Simulation summary

Crystal	Space group	System	Method	Remark	Result
amorphous InGaZnO4 cooled from the melt at 270 K/ps	-	O atom (bonded to 2 Ga and 1 Zn; 2.95 Å from the defect) at an O vacancy holding two H (charge 0; as two H on metals; the missing O was bonded to 2 Ga and 1 Zn; nearest metals Zn at 1.8 Å, Ga at 2.0 Å, Ga at 2.2 Å, In at 3.6 Å and Zn at 3.7 Å)	r2SCAN meta-GGA	such values missed their lab check; a learned potential made the glass; includes a lasting rearrangement of the glass	quadrupole coupling C_Q of ¹⁷O -5.04 MHz; field-gradient asymmetry η 0.62
substrate-free 1L black phosphorus (phosphorene) with one adsorbed Bi atom	-	-	dielectric-dependent range-separated hybrid r²SCAN	such values missed their lab check	transition level above valence band (+1/0) 0.96 eV; transition level below conduction band (+1/0) 1.19 eV; transition level relative to the vacuum level (+1/0) -4.79 eV; transition level above valence band (0/-1) 1.85 eV; transition level below conduction band (0/-1) 0.30 eV; transition level relative to the vacuum level (0/-1) -3.91 eV
gaseous CoOCl2	-	name: dichlorooxocobalt	ωB97M-V//ωB97X-D3(BJ)	not checked against measurements; unsure, as CCSD(T) disagrees	adiabatic ionization energy (the cation is rearranged) 10.38 eV
O vacancy with added F near the amorphous SiO2/amorphous InGaZnO4 interface (model 2)	-	0.4 Å into the amorphous SiO2 from interface 1	HSE06 hybrid DFT	one site in one model; includes a wider rearrangement of the stack; not checked against measurements	binding energy (positive if bound) relative to a free F atom (charge +1 before and after) 6.74 eV; binding energy (positive if bound) relative to a free F atom (charge 0 before and after) 3.45 eV; binding energy (positive if bound) relative to a free F atom (Fermi level at the VBM of amorphous InGaZnO4) 5.02 eV; binding energy (positive if bound) relative to a free F atom (Fermi level at mid-gap of amorphous InGaZnO4) 6.33 eV; binding energy (positive if bound) relative to a free F atom (Fermi level at the CBM of amorphous InGaZnO4) 5.50 eV
Rh	Fm-3m, cubic	Y substituting for Rh at an intrinsic stacking fault (ISF) on (111)	RPBE on r²SCAN geometries	not checked against measurements	segregation energy (on the site nearest the fault plane, negative if bound) -0.207 eV
InP	-	interstitial phosphorus, in its lowest form at each charge	HSE06 hybrid DFT	it may have changed its form	transition level above the valence band top at +2% biaxial strain in the (001) plane in the most favourable orientation (+1/0) 0.932 eV
Mo(110), with half a layer of O in threefold hollows (2×1)	-	Hf atom (bonded to 3 N and 5 C, and to 2 O of the surface) of intact adsorbed HfCp(NMe2)3, coverage 0.89 per nm²	PBEsol ΔSCF on r²SCAN+rVV10 geometries	not checked against measurements; at best metastable, as a reacted form is lower; less sure for a transition metal in a compound	core-level Hf 4f7/2 binding-energy shift (relative to Hf bonded to 3 N and 5 C in gaseous HfCp(NMe2)3, after adding the adsorbate-free surface's work function) 1.04 eV
Pca2_1 HfO2:W with 12.5% W and 6.25% charge-compensating vacancies, both on the cation sublattice	-	stress-free, one quasi-random Hf26W4O64 cell, lowest unconstrained path found for polarization reversal in 32 formula units	DFT (PBEsol)	not checked against measurements; the path passes a structure below both polar states; the saddle is unconfirmed	switching barrier 22.1 meV per formula unit
CH3CHNHCH3/Ru(10-15)	-	-	rev-vdW-DF2	this method missed its lab check	formation energy (against CH4(g), NH3(g) and H2(g)) 0.89 eV
elementary step AlHCl2* + * → AlHCl* + Cl* on W(110)	-	-	RPBE//rev-vdW-DF2	-	activation barrier from the adsorbed reactant 0.03 eV; energy of the transition state relative to the gas-phase reactant -2.11 eV
gaseous SiPh	-	name: phenylsilicon	B2GP-PLYP-D3(BJ)//ωB97X-D3(BJ)	not checked against measurements	vertical ionization energy 6.67 eV; adiabatic ionization energy 6.53 eV; vertical electron affinity 1.02 eV; adiabatic electron affinity 1.11 eV; anion vertical detachment energy 1.09 eV
the gas-phase dissociative electron attachment e⁻ + NMe2Pr → CH2NMe2⁻ + C2H5	-	parent molecule: N,N-dimethylpropylamine	CCSD(T)//ωB97X-D3(BJ)	not checked against measurements	thermochemical threshold energy at 0 K 3.61 eV